Calculated properties

As measured, unstrained SiC (2H, P63mc) has a band gap of 3.2 eV. When 2H-SiC (P63mc) (+2% biaxial strain in the (0001) plane) is calculated with GW (G0W0@PBE), the calculated band gap is 3.28 eV.
We ran revTPSS on an ultrathin sheet of cadmium chloride (CdCl2) and found that its calculated band gap is 4.24 eV.
We ran LAK on Hf5ZrN6 (P-6m2, no. 187) (-3% isotropic strain within the (0001) plane) and found that its calculated band gap is 0.00 eV.
We ran optB88-vdW on ZrTa3C4 (Pmmm) and found that its calculated band gap is 0.00 eV.
We ran PW91 on L12 AgPt3 (Pm-3m) (-4.5% uniaxial strain along [001]) and found that its calculated band gap is 0.00 eV.
When CeOSe (F-43m, no. 216) (constrained to the CeOS lattice) is calculated with DFT-PBE, the calculated band gap is 1.07 eV.
When AsSbSeTe2 (Cm, no. 8) is calculated with DFT-HSE06 (remark: doubtful: the step to a band edge, which was taken from another method's bands, may not hold here), the calculated band gap is 0.47 eV.
We ran r2SCAN+D3(BJ) on aluminium chloride (AlCl3) (C2/m, no. 12) ((001) in-plane biaxial strain of +1.5%, no out-of-plane cell relaxation) and found that its calculated band gap is 5.82 eV.
We ran HSE06@PBE on ordered Sn1.5Ge1.5N4 (R3, no. 146) (-0.8% isotropic strain within the (0001) plane) and found that its calculated band gap is 1.93 eV.
We ran DFT-PBE on Ga2B3N3As2 (Cm) (at 2 GPa) and found that its calculated band gap is 0.48 eV.
We ran DFT-PBEsol on CoPtNi (P3m1, no. 156) (+1.5% uniaxial strain parallel to [11-20]) and found that its calculated band gap is 0.00 eV.
Experimentally, unstrained CdO (Fm-3m) has an optical gap of 2.3 eV. We ran DFT-PBEsol on CdO (Fm-3m) (+1.6% uniaxial strain along [110], other dimensions held) and found that its calculated band gap is 0.00 eV.
When Ca2HfSnO6 (I4/m) (on the lattice of Sr2HfSnO6) is calculated with HSE06@PBE, the calculated band gap is 5.09 eV.
We ran HSE06@PBE on GeSi7 (P-43m) (-0.75% biaxial strain in the (001) plane) and found that its calculated band gap is 0.89 eV.
We ran DFT (LDA) on ordered In0.5Ga0.375Al0.125N (P-4, no. 81) (+3% isotropic strain within the (001) plane) and found that its calculated band gap is 0.55 eV.
We ran DFT-PBEsol on Ba2LaTaO6 (C2/m, no. 12) and found that its calculated band gap is 3.56 eV.
When MoSiC2 (P3m1, no. 156) is calculated with RPBE, the calculated band gap is 0.00 eV.
When ReWS2Se2 (P-6m2, no. 187) is calculated with DFT (LDA), the calculated band gap is 0.00 eV.
When HLuO2 (Pmn21) is calculated with HSE06@PBE, the calculated band gap is 6.50 eV.
When Ca2TiSnO6 (Amm2, no. 38) is calculated with DFT-HSE06, the calculated band gap is 4.12 eV.
We ran GLLB-SC on ordered Sn0.5Si0.5O2 (Cmmm, no. 65) ((010) in-plane biaxial strain of +1%, no out-of-plane cell relaxation) and found that its calculated band gap is 4.17 eV.
When Mg2CdZn3O6 (Cm, no. 8) (-1.5% uniaxial strain parallel to [001]) is calculated with HSE06@PBE, the calculated band gap is 2.83 eV.
When LiAgP2S6 (C2, no. 5) is calculated with DFT-PBEsol, the calculated band gap is 1.16 eV.
We ran r2SCAN+D3(BJ) on LiZn2O3 (C2/c) (-0.8% uniaxial strain along [010]) and found that its calculated band gap is 0.00 eV.